Simulation summary

## O interstitial in amorphous InGaZnO₄ (cooling rate 270 K/ps), charge -2, as an oxide ion, with O bonded to Zn at 1.91 Å, In at 2.09 Å, In at 2.18 Å
r2SCAN meta-GGA results
remark: a learned potential made the glass
highest harmonic wavenumber of the defect's atoms, with the host held: 535 cm-1
Bader charge of that O: -1.25 e